[r²SCAN] trigonal Ba3Mg6Bi5Sb in P-3m1, #164: incompressibility = 36 GPa
[GGA-PBEsol] Ca3Ta2Nb4O12 in Pmm2: incompressibility = 168 GPa
[r²SCAN] orthorhombic ScSbO3 in Pnma, #62: incompressibility = 139 GPa
[r²SCAN] TlGeTe2 in P21/c: incompressibility = 12 GPa
[r²SCAN] trigonal CuAu2TaTe4 in P31, #144: incompressibility = 31 GPa
[r²SCAN] rhombohedral Tc3H in R-3c, #167: incompressibility = 318 GPa
[r²SCAN] trigonal K2H in P-3m1, #164: incompressibility = 8 GPa
[GGA-PBEsol] In4GaPb5 in P4/mmm: incompressibility = 47 GPa
[r²SCAN] monoclinic Ni2In3SnO8 in C2/m, #12: incompressibility = 159 GPa
[r2SCAN+U] K2FeO4 in Pnma: incompressibility = 32 GPa
[r²SCAN] tetragonal RuOs2Al2Ge3 in P-4n2, #118: incompressibility = 196 GPa
[r²SCAN] tetragonal Y5Si2B8 in P4/mbm, #127: incompressibility = 129 GPa